Compound, System, Method, Remark, Result
polar o-phase (Pca21) Hf0.5Zr0.5O2 (001) film with 2 layers of metal ions and vacuum on both sides, "Ps along c, interleaved Hf and Zr atomic layers, double-sided H2O adsorption, 2 per side per 26 Å² cell", r2SCAN+rVV10, not checked against measurements; it may have no barrier to the lower form; only metastable, mean Bader charge of the cations in cation layer 1 from the face the polarization points toward 2.68 e; mean Bader charge of the cations in cation layer 2 from the face the polarization points toward 2.71 e
a free-standing (110) film of 6 cation layers cut from polar orthorhombic (Pca21) ZrO2, "polar axis c, bare", r2SCAN+rVV10, not checked against measurements, mean QTAIM charge of the cations in cation plane 1 from the surface (top and bottom averaged) 2.59 e; mean QTAIM charge of the cations in cation plane 2 from the surface (top and bottom averaged) 2.67 e; mean QTAIM charge of the cations in cation plane 3 from the surface (top and bottom averaged) 2.68 e